Calculated properties

1. wurtzite AlN in P63mc, Ca on Al's site next to Zn on Al's site, charge +1, spin 3/2, about Cs symmetry, nucleus: Al with 4 N at 1.86 to 1.90 Å, 1.9 Å from the atom with the most spin, mean of 2 alike, the higher in isotropic coupling's size of 2 such: hybrid DFT (HSE06) (remark: a state with opposed spins is lower; the ground state is unsure) ²⁷Al CQ 6.18 MHz, quadrupole asymmetry parameter 0.68, local spin population from Voronoi analysis -0.005 electrons, l = 0 projected spin population in the atom's PAW sphere -0.003 electrons, integrated p spin density inside the atomic PAW sphere -0.006 electrons, atomic d spin population ρd (PAW sphere) 0.003 electrons
2. theta-aluminum(III) oxide, N_O-V_Al associate, charge -3, spin 1/2, on the Al site with 4 O at a mean 1.77 Å and the O site with 3 Al at a mean 1.83 Å, about Cs symmetry, nucleus: Al with 6 O at 1.80 to 2.08 Å, part of the defect, 6.52 Å from the atom with the most spin: DD-PBE0 on HSE06 geometries ²⁷Al CQ -12.4 MHz, local spin population from Voronoi analysis 0.000 electrons